DFT results

| Crystal | Theory | Remark | Surface reaction energy ΔE, each adsorbate in its own cell [eV] |
|---|---|---|---|
| SiICH2CHCH2* → SiCH2CHCH2* + I* on Co/Si-terminated CoSi(100) | r²SCAN+rVV10//rev-vdW-DF2 | not checked against measurements; the slab's lower magnetic state isn't used | 0.36 |